Computed values

Task: estimate the DFT-r2SCAN result for the recoil ejection of Zr from the surface of bare (-111)-oriented monoclinic ZrO2 surface (kick along the outward normal to the Zr atom, which has 6 Zr-O bonds to the surface and lies 0.90 Å below the highest atom, 1.33 nm² cell at 0 K).
Answer: mean length of its Zr–O bonds with the surface prior to the kick 2.15 Å, q_Bader of the kicked Zr (before the kick) 2.62 e and average net atomic charge (Bader) per O atom bonded to it before the recoil is applied -1.30 e